r2SCAN+rVV10 gives a Co dopant on an Al site (site 1 of 3) in Al₂ScN₃ (#187) (substitution level 1/12) a net spin magnetic moment per cell of 2 μ_B and a largest on-site spin moment of 1.661 μ_B.

HSE06 predicts that Mn₄WNb₅(101) surface (#123) (6.0 Å thick film) (remark: doubtful: the cells may be in different spin or electronic states, so their differences needn't come from the stated change) has a density of electronic states g(E) within roughly 0.2 eV on either side of the Fermi level of 0.579 states/eV per atom.